a learned potential (on structures that it relaxed and DFT didn't) gives tetragonal TlF (space group P4/nmm) (ion: F, by: vacancy, directions: 3) a migration barrier for F by vacancies in all three directions, by a learned potential of 0.59 eV.